Computed values

At the DFT-PBE level, Ge2NbSi2Ti (#22) (remark: doubtful: it includes the strain energy of another functional's geometry) shows a formation energy of -0.44 eV/atom.
At the DFT-r2SCAN level, Co6Ge6Mg (#191) shows a formation energy of -0.10 eV/atom.
At the DFT-PBEsol level, LiO3W (#167) shows a formation energy of -2.18 eV/atom.
At the DFT-PBE level, VZr2N3 (I4/mmm) shows a formation energy of -1.44 eV/atom.
According to DFT-PBEsol, ordered Cd0.5Zn0.5Se (#156) has a formation energy of -0.59 eV/atom.
According to DFT-PBE, CaNi3Si7 (#167) has a formation energy of -0.34 eV/atom.
According to DFT-r2SCAN, a two-dimensional (2D) nanosheet of As2S3 (remark: doubtful: it includes the strain energy of another functional's geometry) has a formation energy of -0.09 eV/atom.
At the DFT-PBEsol level, La2CrNiO6 (Fm-3m) shows a formation energy of -2.55 eV/atom.
At the MACE-MPA-0 (machine-learned potential) level, Cl6Na2Sn (#128) shows a formation energy of -1.44 eV/atom.
At the SevenNet-l3i5 (machine-learned potential) level, ClCu2N (#77) shows a formation energy of 0.31 eV/atom.
At the DFT-PBE level, LiMoP2O8 (P3) shows a formation energy of -2.07 eV/atom.
At the DFT-r2SCAN level, ordered Sn0.5Si0.5O2 (#109) (remark: doubtful: it includes the strain energy of another functional's geometry) shows a formation energy of -2.21 eV/atom.